crystal, space group, functional, mean density of states in a window of roughly ±0.2 eV centred on EF [states/eV per atom]
A15 Nb3Al, Pm-3n, DFT (PBEsol), 1.526